Calculated properties

formula	space group	theory	shortest distance from Cd to its first shell of neighbours [Å]	longest distance from Cd to its first shell of neighbours [Å]
CdSnO2	P21/m	PBE+D3(BJ)	2.260	2.444
CdMnS2	Cm	GGA-PBE	2.537	2.569
Cd2SnSiN4	Pc	GGA-PBE	2.241	2.395
Cd2SSe	Pm	GGA-PBEsol	2.521	2.642
Cd2Mn2SeTe3	Cm	GGA-PBEsol	2.647	2.802
FeCd13	C2/m	GGA-PBEsol	2.841	3.594
Mg4CdZnAs4	Pm	GGA-PBEsol	2.667	3.063
CdMnSeTe	Cm	GGA-PBEsol	2.642	2.806
MgCdSn2O4	Pm	PBE+D3(BJ)	2.217	2.350
CdPTe3	C2/m	PBE+D3(BJ)	2.993	3.010
CdZnW2O8	P2	GGA-PBEsol	2.184	2.334
Mg3CdZn4O8	Pm	r²SCAN	2.163	2.239